PBEsol predicts that the (110) surface of AsMn₂ [F-43m, cubic] (9.7 Å film) (remark: doubtful) has a magnetic moment per atom of 0.3 Bohr magnetons per atom.